First-principles data

* 2H-AlN, hafnium-on-aluminum substitution neighboring a magnesium-on-aluminum substitution (Hf_Al–Mg_Al), charge +1, spin 1/2, about Cs symmetry, nucleus: Al with 4 N at 1.87 to 1.91 Å, 1.91 Å from the atom with the most spin: HSE06 ²⁷Al C_Q 5.63 MHz, asymmetry parameter η 0.34, net unpaired spin inside the atomic Voronoi polyhedron -0.004 electrons, PAW-sphere s spin population of the atom -0.003 electrons, p-orbital spin population in the atom's PAW sphere -0.005 electrons, atomic d spin population ρ_d (PAW sphere) 0.004 electrons
* alpha-Al2O3 (R-3c), Cr on Al's site, charge -1, spin 2, about C1 symmetry, nucleus: Al with 6 O at 1.86 to 1.99 Å, 3.46 Å from the atom with the most spin: PBEsol on HSE06 geometries ²⁷Al C_Q -3.98 MHz, net unpaired spin inside the atomic Voronoi polyhedron 0.004 electrons